DFT results

[r²SCAN] α-Ga2O3 in R-3c, Mg on Ga's site, charge -1: d(Mg–O) for the 3 closest O atoms = 2.00 Å, Mg–O bond-stretching force constant (3 nearest O neighbours) = 4.7 eV/Å², 4th to 6th shortest Mg–O interatomic distance = 2.12 Å, bond-stretching force constant k between Mg and its 4th through 6th closest O atoms = 1.3 eV/Å²
[DD-RSH-CAM] In4AsP3 in P-43m, C_P, an ordered alloy: shortest C–In bond length, q = -1 = 2.22 Å, carbon displacement from the lattice site in the -1 charge state = 0.01 Å